diamond cubic Si, vanadium substitutional / r²SCAN (remark: this charge state isn't settled) / nearest-neighbor V-Si distance (charge state 0): 2.45 Å / V displacement from the ideal lattice site, charge state 0: 0.30 Å
zinc-blende Ge0.5Si0.5 in F-43m, vanadium incorporated on the Ge sublattice / r²SCAN / nearest-neighbor V-Si distance (charge state -1): 2.41 Å / V displacement from the ideal lattice site, charge state -1: 0.11 Å
ordered Ge0.25Si0.75 in P-4m2, vanadium incorporated on the Ge sublattice, an ordered alloy / r²SCAN / nearest-neighbor V-Si distance (charge state 0): 2.44 Å / V displacement from the ideal lattice site, charge state 0: 0.09 Å / nearest-neighbor V-Si distance (charge state -1): 2.43 Å / V displacement from the ideal lattice site, charge state -1: 0.03 Å